r²SCAN predicts that Be5Te3Se2 (I-4m2) has an average Bader charge of Be of 1.59 e, an average Bader charge of Te of -1.55 e and an average Bader charge of Se of -1.63 e.
r2SCAN+rVV10 predicts that C13H10Cl5NO (P-1) has an average Bader charge of C of 0.19 e, an average Bader charge of H of 0.11 e, an average Bader charge of O of -1.23 e, an average Bader charge of N of -1.34 e and an average Bader charge of Cl of -0.19 e.
r²SCAN gives Ca2MgZn4In3 (P-4m2) an average Bader charge of Ca of 1.40 e, an average Bader charge of Mg of 1.41 e, an average Bader charge of Zn of -0.61 e and an average Bader charge of In of -0.59 e.
r2SCAN+rVV10 predicts that PbMg2Cl6 (P-31m) has an average Bader charge of Pb of 1.39 e, an average Bader charge of Mg of 1.74 e and an average Bader charge of Cl of -0.81 e.
r²SCAN predicts that SrPt3P (Cmcm) has an average Bader charge of Sr of 1.43 e, an average Bader charge of Pt of -0.53 e and an average Bader charge of P of 0.15 e.
r²SCAN gives Li4Y3ThS8 (R-3m) an average Bader charge of Li of 0.91 e, an average Bader charge of Y of 1.96 e, an average Bader charge of Th of 2.24 e and an average Bader charge of S of -1.47 e.
r²SCAN predicts that FeCuZn6 (P4/mmm) has an average Bader charge of Fe of 0.10 e, an average Bader charge of Cu of -0.16 e and an average Bader charge of Zn of 0.01 e.
r2SCAN+rVV10 gives TlPSeS2 (Immm) an average Bader charge of Tl of 0.67 e, an average Bader charge of P of 1.37 e, an average Bader charge of Se of -0.25 e and an average Bader charge of S of -0.89 e.
r²SCAN gives LiIn(CN2)2 (Pbcn) an average Bader charge of Li of 0.92 e, an average Bader charge of In of 1.90 e, an average Bader charge of C of 1.79 e and an average Bader charge of N of -1.60 e.
r²SCAN gives Y5PtAg4 (P4/mmm) an average Bader charge of Y of 1.63 e, an average Bader charge of Pt of -2.01 e and an average Bader charge of Ag of -1.53 e.
r²SCAN gives Y3Ge4 (Cmcm) an average Bader charge of Y of 1.61 e and an average Bader charge of Ge of -1.21 e.
r²SCAN gives Ta4Nb3Mn (P4/mmm) an average Bader charge of Ta of 0.10 e, an average Bader charge of Nb of 0.10 e and an average Bader charge of Mn of -0.68 e.
r²SCAN predicts that Ba2AgRuO6 (Pmmn) has an average Bader charge of Ag of 0.98 e, an average Bader charge of Ba of 1.62 e, an average Bader charge of Ru of 2.21 e and an average Bader charge of O of -1.07 e.
r²SCAN gives Ca2ZrSnO6 (R3) an average Bader charge of Ca of 1.60 e, an average Bader charge of Zr of 2.65 e, an average Bader charge of Sn of 2.57 e and an average Bader charge of O of -1.40 e.
r2SCAN+rVV10 gives La2AuTe4 (P21/m) an average Bader charge of La of 1.72 e, an average Bader charge of Au of -0.41 e and an average Bader charge of Te of -0.76 e.
r2SCAN+U predicts that TlPb2NpCl8 (P2/m) has an average Bader charge of Tl of 0.77 e, an average Bader charge of Pb of 1.37 e, an average Bader charge of Np of 2.13 e and an average Bader charge of Cl of -0.70 e.
r²SCAN predicts that Sr2PdZn2 (Amm2) has an average Bader charge of Sr of 1.29 e, an average Bader charge of Pd of -1.23 e and an average Bader charge of Zn of -0.68 e.
r2SCAN+rVV10 predicts that Na3LiI4 (Cmmm) has an average Bader charge of Na of 0.86 e, an average Bader charge of Li of 0.92 e and an average Bader charge of I of -0.88 e.
r2SCAN+U+rVV10 gives KCuMn2Br8 (P-3) an average Bader charge of K of 0.89 e, an average Bader charge of Cu of 0.89 e, an average Bader charge of Mn of 1.32 e and an average Bader charge of Br of -0.55 e.
r²SCAN gives Sc6CO2N3 (C2/m) an average Bader charge of Sc of 1.82 e, an average Bader charge of C of -2.17 e, an average Bader charge of O of -1.50 e and an average Bader charge of N of -1.92 e.
r2SCAN+rVV10 predicts that KFe4HC13O13 (Cc) has an average Bader charge of K of 0.93 e, an average Bader charge of Fe of 0.78 e, an average Bader charge of H of -0.24 e, an average Bader charge of C of 0.92 e and an average Bader charge of O of -1.21 e.
r²SCAN predicts that Rh8InSb2 (Immm) has an average Bader charge of Rh of -0.26 e, an average Bader charge of In of 0.82 e and an average Bader charge of Sb of 0.62 e.
r2SCAN+rVV10 gives ZrGeSeS3 (Cmc21) an average Bader charge of Zr of 1.99 e, an average Bader charge of Ge of 0.73 e, an average Bader charge of Se of -0.86 e and an average Bader charge of S of -0.62 e.
r²SCAN gives YMg2Co (P-1) an average Bader charge of Y of 1.34 e, an average Bader charge of Mg of 0.72 e and an average Bader charge of Co of -2.67 e.
r2SCAN+U gives Ni4(PO4)3 (I-42d) an average Bader charge of Ni of 1.46 e, an average Bader charge of P of 3.87 e and an average Bader charge of O of -1.45 e.
r²SCAN predicts that Zr3Ni6Zn2 (Im-3m) has an average Bader charge of Zr of 1.31 e, an average Bader charge of Ni of -0.53 e and an average Bader charge of Zn of -0.38 e.
r²SCAN gives Sr2Cu2In (C2/c) an average Bader charge of Sr of 1.27 e, an average Bader charge of Cu of -0.81 e and an average Bader charge of In of -0.92 e.
r²SCAN predicts that Ca2Pd3Al4Si (P-4m2) has an average Bader charge of Ca of 1.40 e, an average Bader charge of Pd of -2.39 e, an average Bader charge of Al of 1.48 e and an average Bader charge of Si of -1.54 e.
r2SCAN+rVV10 predicts that BaAg2BiAs (P4/nmm) has an average Bader charge of Ba of 1.33 e, an average Bader charge of Ag of -0.14 e, an average Bader charge of Bi of -0.20 e and an average Bader charge of As of -0.84 e.
r²SCAN gives Mg2PtZn3 (R-3m) an average Bader charge of Mg of 1.58 e, an average Bader charge of Pt of -2.11 e and an average Bader charge of Zn of -0.35 e.
r²SCAN predicts that CuGa5 (I4/mcm) has an average Bader charge of Cu of -0.31 e and an average Bader charge of Ga of 0.06 e.
r²SCAN predicts that Ti2AlO (P63/mmc) has an average Bader charge of Ti of 1.11 e, an average Bader charge of Al of -0.76 e and an average Bader charge of O of -1.45 e.